We ran HSE on a Si vacancy with added 4 H near the interface of amorphous SiO2 on amorphous InGaZnO4 (1.8 Å into the amorphous SiO2 from interface 1) (remark: one site in one model; includes a wider rearrangement of the stack; not checked against measurements) and found that its passivation reaction energy (negative if exothermic) exchanging atoms with H2 molecules (Fermi level at mid-gap of amorphous InGaZnO4) is -8.21 eV. When a Si vacancy with added H near the interface of SiO2 on Si0.75Ge0.25(001) strained to Si (3.5 Å into the Si0.75Ge0.25 from interface 1) is calculated with HSE (remark: one site in one model; a nearby site is lower; a lower state of another sort isn't counted; includes a wider rearrangement of the stack; the defect moves or rebonds away from this site; not checked against measurements), the passivation reaction energy (negative if exothermic) exchanging atoms with H2 molecules (Fermi level at mid-gap of Si0.75Ge0.25) is -1.42 eV. When V_O + H near the interface of a-Hf0.5Zr0.5O2 on a-SiO2 (1.2 Å into the amorphous Hf0.5Zr0.5O2 from interface 1) is calculated with r²SCAN (remark: one site in one model; a nearby site is lower; a lower state of another sort isn't counted; a lower structure may be missing; the passivant doesn't stay bonded at the defect; includes a wider rearrangement of the stack; not checked against measurements), the passivation reaction energy (negative if exothermic) exchanging atoms with H2 molecules (Fermi level at mid-gap of amorphous Hf0.5Zr0.5O2) is -0.76 eV. We ran HSE on N on O's site with added H near the interface of amorphous Al2O3 on amorphous In3GaZn2O8 (6.9 Å into the amorphous In3GaZn2O8 from interface 1) (remark: one site in one model; includes a wider rearrangement of the stack; an unsure charge correction; its depth differs with its charge; not checked against measurements) and found that its passivation reaction energy (negative if exothermic) exchanging atoms with H2 molecules (Fermi level at mid-gap of amorphous In3GaZn2O8) is -2.15 eV. We ran r²SCAN on the nitrogen vacancy with an added hydrogen atom near the interface of SiO2 deposited on the polar faces of GaN (3.9 Å into the GaN from interface 1, the Ga face, (0001), of GaN against SiO2) (remark: one site in one model; the passivant doesn't stay bonded at the defect; not checked against measurements) and found that its passivation reaction energy (negative if exothermic) exchanging atoms with H2 molecules (Fermi level at mid-gap of GaN) is 0.19 eV. We ran HISS on a Si dangling bond (backed by three N) after H addition, near the Si3N4/GaN(1-100) interface (4.5 Å into the amorphous Si3N4 from interface 1) (remark: one site in one model; a lower structure may be missing; not checked against measurements) and found that its passivation reaction energy (negative if exothermic) exchanging atoms with H2 molecules (Fermi level at mid-gap of GaN) is -0.10 eV. We ran HSE on N on Ge's site with added H near the interface of pseudomorphic Si0.5Ge0.5 on Si(001) (3.1 Å into the Si0.5Ge0.5 from interface 1) (remark: one site in one model; the passivant doesn't stay bonded at the defect; not checked against measurements) and found that its passivation reaction energy (negative if exothermic) exchanging atoms with H2 molecules (Fermi level at mid-gap of Si0.5Ge0.5) is -0.30 eV. When an N dangling bond (back-bonded to two Si atoms) with added H near the Si3N4/Si(001) interface (0.1 Å into the amorphous Si3N4 from interface 2) is calculated with HISS (remark: one site in one model; a lower structure may be missing; not checked against measurements), the passivation reaction energy (negative if exothermic) exchanging atoms with H2 molecules (Fermi level at mid-gap of Si) is -2.16 eV. We ran HISS on S on Si's site with added H near the interface of pseudomorphic Si0.75Ge0.25 on Si(001) (3.3 Å into the Si0.75Ge0.25 from interface 1) (remark: one site in one model; not checked against measurements) and found that its passivation reaction energy (negative if exothermic) exchanging atoms with H2 molecules (Fermi level at mid-gap of Si0.75Ge0.25) is -0.38 eV. When C_Si + H near the 4H-SiC/SiO2 interface (polar faces) (3.8 Å into the 4H-SiC from interface 2, the C face, (000-1), of 4H-SiC against SiO2) is calculated with HISS (remark: one site in one model; the passivant doesn't stay bonded at the defect; not checked against measurements), the passivation reaction energy (negative if exothermic) exchanging atoms with H2 molecules (Fermi level at mid-gap of 4H-SiC) is 0.24 eV. When the Cu_Si–H complex near the Si(001)/SiO2 interface (3.6 Å into the Si from interface 1) is calculated with HISS (remark: one site in one model; not checked against measurements), the passivation reaction energy (negative if exothermic) exchanging atoms with H2 molecules (Fermi level at mid-gap of Si) is -0.52 eV. When a Se vacancy decorated with H near the amorphous Al2O3/monolayer WSe2 interface (1.6 Å into the monolayer WSe2 from interface 1) is calculated with r2SCAN+rVV10 (remark: one site in one model; includes a wider rearrangement of the stack; the passivant doesn't stay bonded at the defect; the defect moves or rebonds away from this site; its depth differs with its charge; not checked against measurements), the passivation reaction energy (negative if exothermic) exchanging atoms with H2 molecules (Fermi level at mid-gap of monolayer WSe2) is -0.48 eV.